formula	space group	case	functional	remark	result
Ga2AlP2As	Imm2	+3% biaxial strain in the (010) plane, other dimensions held	DFT (r2SCAN)	-	mean nearest-neighbour distance 2.413 Å; smallest first-neighbour distance of arsenic 2.487 Å; first-shell As bond distance (max.) 2.489 Å
WIr2	No. 63	with the lattice vectors of WNi2	DFT (r2SCAN)	-	mean nearest-neighbour distance 2.550 Å; Ir-site bond length averaged over the 12 nearest neighbours 2.574 Å
KBrCl2	P63/mmc	on the lattice of RbBrCl2	DFT (r2SCAN)	-	mean nearest-neighbour distance 2.650 Å; K-site bond length averaged over the 6 nearest neighbours 3.323 Å
YHOSe	No. 11	under biaxial strain of -4.5% in the (001) plane, other dimensions fixed	hybrid DFT (HSE06)	-	mean nearest-neighbour distance 1.723 Å; smallest first-neighbour distance of selenium 2.657 Å; first-shell Se bond distance (max.) 2.884 Å
SnGeSi6	No. 6	under +1.5% shear between [100] and [001]	DFT (r2SCAN)	-	mean nearest-neighbour distance 2.385 Å; smallest first-neighbour distance of germanium 2.417 Å; first-shell Ge bond distance (max.) 2.613 Å
TaNb5	No. 65	with the lattice vectors of TaMo5	DFT (PBEsol)	-	mean nearest-neighbour distance 2.723 Å; Nb-site bond length averaged over the 8 nearest neighbours 2.729 Å
CaGeBr4	C2/m	on the lattice of CaGeCl4	r2SCAN+rVV10	-	mean nearest-neighbour distance 2.762 Å; Br-site bond length averaged over the 3 nearest neighbours 2.785 Å
B3 ZnO	-	+4.5% [001] uniaxial strain, lateral dimensions fixed	DFT (r2SCAN)	-	mean nearest-neighbour distance 2.006 Å; smallest first-neighbour distance of oxygen 2.006 Å; first-shell O bond distance (max.) 2.006 Å
CaMgLuWO6	No. 8	with the lattice vectors of CaMgScWO6	DFT (r2SCAN)	-	mean nearest-neighbour distance 1.996 Å; Lu-site bond length averaged over the 6 nearest neighbours 2.151 Å
Lu2C3N6	C2/m	on the lattice of Y2C3N6	DFT (r2SCAN)	-	mean nearest-neighbour distance 1.426 Å; Lu-site bond length averaged over the 7 nearest neighbours 2.427 Å
ZnHgSeTe	P3m1	+3% biaxial strain in the (001) plane, other dimensions held	DFT (r2SCAN)	-	mean nearest-neighbour distance 2.634 Å; smallest first-neighbour distance of selenium 2.469 Å; first-shell Se bond distance (max.) 2.731 Å
La2Ag2SiZn	P3m1	on the lattice of La2Ag2SiSn	DFT (r2SCAN)	doubtful: two programs disagree under PBEsol	mean nearest-neighbour distance 2.887 Å
RbLiCdO2	C2/m	+3% biaxial strain in the (001) plane, other dimensions held	DFT (r2SCAN)	-	mean nearest-neighbour distance 2.255 Å; smallest first-neighbour distance of lithium 2.043 Å; first-shell Li bond distance (max.) 2.104 Å
RbZnSb	No. 194	with the lattice vectors of KZnSb	hybrid DFT (HSE06)	-	mean nearest-neighbour distance 2.997 Å; Rb-site bond length averaged over the 12 nearest neighbours 3.741 Å
LuSeF	P4/nmm	on the lattice of LaSeF	DFT (r2SCAN)	-	mean nearest-neighbour distance 2.760 Å; Lu-site bond length averaged over the 4 nearest neighbours 2.599 Å
SO3	No. 14	under biaxial strain of +3% in the (010) plane, other dimensions fixed	r2SCAN+D3(BJ)	-	mean nearest-neighbour distance 1.463 Å; smallest first-neighbour distance of oxygen 1.408 Å; first-shell O bond distance (max.) 1.631 Å
BaCuGaGe2	No. 119	with the lattice vectors of BaAgGaGe2	DFT (r2SCAN)	-	mean nearest-neighbour distance 2.840 Å; Cu-site bond length averaged over the 4 nearest neighbours 2.668 Å
Sr2Pd2Ag	No. 71	under +1.5% shear between [010] and [100]	DFT (r2SCAN)	-	mean nearest-neighbour distance 2.906 Å; smallest first-neighbour distance of silver 2.770 Å; first-shell Ag bond distance (max.) 2.793 Å
NiPd	R-3m	on the lattice of NiCu	DFT (r2SCAN)	-	mean nearest-neighbour distance 2.397 Å; Pd-site bond length averaged over the 12 nearest neighbours 2.542 Å
anti-CdCl2-type Y2C	-	under +3% shear between [11-20] and [1-100]	DFT (r2SCAN)	-	mean nearest-neighbour distance 2.466 Å; smallest first-neighbour distance of carbon 2.466 Å; first-shell C bond distance (max.) 2.506 Å
CaPt3Ga4	P4/mmm	on the lattice of SrPt3Ga4	DFT (PBEsol)	-	mean nearest-neighbour distance 2.627 Å; Ca-site bond length averaged over the 16 nearest neighbours 3.357 Å
SrAlZn2Si2	No. 164	with the lattice vectors of SrMgZn2Si2	DFT (PBEsol)	-	mean nearest-neighbour distance 2.639 Å; Al-site bond length averaged over the 12 nearest neighbours 2.828 Å
Hf4RhCu	No. 123	with the lattice vectors of Hf4RhAu	DFT (r2SCAN)	-	mean nearest-neighbour distance 2.873 Å; Cu-site bond length averaged over the 12 nearest neighbours 3.012 Å
Pb4SeTe3	No. 123	under biaxial strain of +3% in the (110) plane, other dimensions fixed	hybrid DFT (HSE06)	-	mean nearest-neighbour distance 3.210 Å; smallest first-neighbour distance of lead 3.192 Å; first-shell Pb bond distance (max.) 3.443 Å